DFT results

When the reaction Ru(EtCp)(dmpd) → C14H19Ru* + H* (by C-H scission; Ru(EtCp)(dmpd) = (2,4-dimethylpentadienyl)(ethylcyclopentadienyl)ruthenium) at a full inhibitor layer of 3-hexyne (bound by hexyne → C6H9* + ½ H2; 2.7 per nm²), less one molecule per cell, on bare Cu(111) slab (1.48 nm² supercell) is calculated with r2SCAN+rVV10 (remark: an unconfirmed saddle; the inhibitors move aside, over an unknown barrier), the reacting C-H distance at the transition state is 1.65 Å, the reacting H-Cu distance at the transition state is 1.59 Å and the reacting C-Cu distance at the transition state is 2.10 Å.
We ran r2SCAN+rVV10 on the reaction Cu(hfac)2 → C10HCuF12O4* + H* (by C-H scission; Cu(hfac)2 = bis(hexafluoroacetylacetonato)copper) at a full inhibitor layer of (dimethylamino)trimethylsilane (bound by SiMe3(NMe2) → SiC5H14N* + ½ H2; 1.9 per nm²) on bare Ru(0001) slab (1.57 nm² supercell) (remark: an unconfirmed saddle; the inhibitors move aside, over an unknown barrier) and found that its reacting C-H distance at the transition state is 1.70 Å, its reacting H-Ru distance at the transition state is 1.64 Å and its reacting C-Ru distance at the transition state is 2.25 Å.